Simulation summary

Q: What does r2SCAN give for Al3 Ga2 Sr3 in P63/mmc, hexagonal?
A: The density of states at the Fermi energy is 0.38 per eV per atom.

Task: estimate the r2SCAN result for B2 Ru5 Ta3 in P4/mbm, tetragonal.
Answer: density of states at the Fermi energy 0.12 per eV per atom